DFT results

A neutral La vacancy (site 2 of 4) in H-type La2Si2O7 (P-1) (44-atom cell) was studied in HSE06, where its calculated max. energy gap near EF equals 4.527 eV, its calculated energy of the lowest unoccupied state relative to the highest occupied state equals 1.261 eV, its net spin magnetic moment per cell equals 3 μ_B and its maximum site-projected spin moment equals 0.636 μ_B.
Within r²SCAN-L, barium substituting for cesium (BaCs) (site 2 of 2) in rhombohedral Sn2Cs2O3 (R-3m, no. 166) (25% Ba-doped) is found to have a calculated max. energy gap near EF of 0.825 eV and a calculated energy of the lowest unoccupied state relative to the highest occupied state of 0.000 eV.